| Crystal | Space group | Theory | Remark | Result |
|---|---|---|---|---|
| potassium vanadium sulfide K₃VS₄ | Pnma | r2SCAN+rVV10 | - | distance between the nearest vanadium and sulfur atoms 2.14 Å; distance between the nearest potassium and sulfur atoms 3.10 Å |
| Pd₃Pt₃Ga₂ intermetallic | Pmmm | r2SCAN meta-GGA | - | mean interband ε″ (800–2500 nm) 28 |
| C₁₀H₈O₄N₆ | P1̄ | r2SCAN+rVV10 | - | effective mass of electrons 2.50 m_e |
| lanthanum zirconium platinum germanide La₂ZrPt₄Ge₃ | P4̄m2 | r2SCAN meta-GGA | - | reflectance (λ = 450 nm) 45 %; reflectance (λ = 550 nm) 41 %; reflectance (λ = 633 nm) 45 %; reflectance (λ = 650 nm) 46 % |
| strontium nickel copper arsenide Sr₂Ni₃CuAs₄ | P4̄m2 | r2SCAN meta-GGA | - | mean Bader effective charge Q_B of Sr 1.38 e; mean Bader effective charge Q_B of Ni -0.09 e; mean Bader effective charge Q_B of Cu 0.10 e; mean Bader effective charge Q_B of As -0.65 e |
| Cs₂KAlBi₂ intermetallic | Ibam | HSE06 hybrid DFT | - | calculated energy gap 0.98 eV |
| Zr2Ta3Ge4 | P21/c | r2SCAN meta-GGA | - | elastic constant C11 305 GPa; elastic constant C12 127 GPa; elastic constant C13 93.0 GPa; elastic constant C22 314 GPa; elastic constant C23 91.7 GPa; elastic constant C33 324 GPa |
| lead vanadium bromide PbVBr₄ | C2/m | r2SCAN+U+rVV10 | - | magnetic moment per atom 0.50 μ_B/atom |
| Ti₂WSn intermetallic | P4/mmm | r2SCAN meta-GGA | metallic, and in good metals electrons carry most of the heat | B/G ratio 2.37; longitudinal speed of sound 5.06 km s⁻¹; transverse sound velocity 2.63 km s⁻¹; Debye sound velocity v_D 2.94 km s⁻¹; T_D 339 K; theoretical minimum κ_L 0.86 W m-1 K-1 |
| Ca3AsP | C2/c | r2SCAN+rVV10 | - | cell volume per atom 28.8 Å³ per atom |
| Li₂CePrO₂Se₂ | P4mm | r2SCAN meta-GGA | - | distance between the nearest cerium and oxygen atoms 2.35 Å; distance between the nearest praseodymium and oxygen atoms 2.37 Å; distance between the nearest lithium and selenium atoms 2.54 Å |
| ZrMnSi2 | Pbam | r2SCAN meta-GGA | - | magnetic moment per atom 0.00 μ_B/atom |
| manganese hafnium nitride MnHf₃N₄ | I4/mmm | r2SCAN meta-GGA | - | plasma energy ħω_p 4.81 eV; RMS Fermi velocity 6.99 ×10⁵ m/s; electrical resistivity times electron MFP 15.8 ×10⁻¹⁶ Ω m²; minimum unscreened plasma frequency 4.45 eV; maximum plasma frequency 4.98 eV; ρλ along the most favorable axis 15.3 ×10⁻¹⁶ Ω m² |
| sodium iron chromium fluoride NaFeCrF₆ | P321 | r2SCAN+U | - | mean Bader effective charge Q_B of Na 0.91 e; mean Bader effective charge Q_B of Fe 1.62 e; mean Bader effective charge Q_B of Cr 2.06 e; mean Bader effective charge Q_B of F -0.76 e |
| Sr₅GeBi₂ | Pnma | r2SCAN with spin–orbit coupling | - | spin splitting of the valence band 0.00 meV; k-linear spin-splitting coefficient of the valence band 0.00 eV Å; conduction band spin-splitting energy 0.00 meV; CB spin-splitting coefficient α 0.00 eV Å |
| zirconium vanadium germanide Zr₂V₃Ge₄ | Pnma | r2SCAN meta-GGA | - | shear modulus μ 99.0 GPa; Young's modulus of elasticity 239 GPa; Poisson's ratio ν 0.21; density 7.25 g/cc; incompressibility K 136 GPa; elastic anisotropy (universal index) 0.04 |
| CrRu5Ir6 | Cmmm | r2SCAN meta-GGA | - | Cr spin moment magnitude (with SOC) 2.48 μ_B |
| Cu₂ZnB₂O₆ | P2₁/c | r2SCAN+U | - | average Bader volume of Cu 9.9 Å^3; average Bader volume of Zn 9.2 Å^3; average Bader volume of B 1.5 Å^3; average Bader volume of O 13.1 Å^3 |
| CuAu14Zn | Amm2 | r2SCAN meta-GGA | - | enthalpy of formation -0.03 eV per atom |
| La₄BiPTe₂ | P2/m | r2SCAN+rVV10 | metallic, and in good metals electrons carry most of the heat | B/G ratio 1.84; longitudinal speed of sound 4.00 km s⁻¹; transverse sound velocity 2.24 km s⁻¹; Debye sound velocity v_D 2.50 km s⁻¹; T_D 232 K; theoretical minimum κ_L 0.46 W m-1 K-1 |
| rubidium thallium bromide RbTlBr₂ | P4/mmm | r2SCAN+rVV10 | - | distance between the nearest rubidium and bromine atoms 3.47 Å; distance between the nearest thallium and bromine atoms 3.47 Å |
| Ta4NiGa | P4/mcc | r2SCAN meta-GGA | - | shear modulus μ 133 GPa; Young's modulus of elasticity 330 GPa; Poisson's ratio ν 0.24; density 14.6 g/cc; incompressibility K 214 GPa; elastic anisotropy (universal index) 0.05 |
| yttrium scandium arsenide YSc₃As₄ | Cmmm | r2SCAN meta-GGA | - | bulk modulus B_0 88 GPa |
| cesium yttrium beryllium selenide CsYBeSe₃ | Cmcm | r2SCAN+rVV10 | - | distance between the nearest beryllium and selenium atoms 2.23 Å; distance between the nearest yttrium and selenium atoms 2.80 Å; distance between the nearest cesium and selenium atoms 3.60 Å |